According to DD-RSH-CAM, Sc on Pb's site in galena (PbS) (Fm-3m) has a d<sub>min</sub>(Sc–S), q = +1 of 2.61 Å and a Sc displacement from the ideal lattice site, charge state +1 of 0.00 Å.